Calculated properties

Crystal & Space group & System & Method & Formation energy from the elements [eV/atom] & experimental value \\
\hline
MgTe & Fm-3m, no. 225 & initial structure: P3121 & r²SCAN+D3(BJ)-ATM & -1.00 & MgTe (phase not stated): formation enthalpy = -50 kcal/mol (298 K) \\
NbLaSr$_2$O$_6$ & P4/mmm, no. 123 & - & PBE & -2.72 & - \\